Calculated properties

Compound & System & Functional & Remark & ¹⁷O quadrupole coupling C_Q (eQV_zz/h) [MHz] & Asymmetry ηQ of the quadrupole coupling tensor \\
\hline
InGaZnO₄ (amorphous, low density, 5.24 g/cm³) & O atom (bonded to 2 Ga and 1 Zn; 2.47 Å from the defect) at interstitial H (charge +1; as a hydroxyl; nearest metals Ga at 2.3 Å, Zn at 2.6 Å, In at 2.6 Å, Zn at 3.1 Å and Zn at 3.4 Å) & r2SCAN meta-GGA & such values missed their lab check; a learned potential made the glass & 4.07 & 0.40 \\